Simulation summary

GGA-PBEsol predicts that zinc-blende AlP in F-43m has a volume of 20.4 Å³ per atom.
GGA-PBEsol gives Ga3AlPAs3 in R3m a volume of 22.0 Å³ per atom.
TPSS predicts that ordered Sr0.5Ca0.5RuSi0.25Ge0.75 in #107 (remark: doubtful: it includes the strain energy of another functional's geometry) has a formation energy of -0.53 eV per atom.
mBEEF gives Sn2AsPS6 in R3 a calculated band gap of 1.59 eV.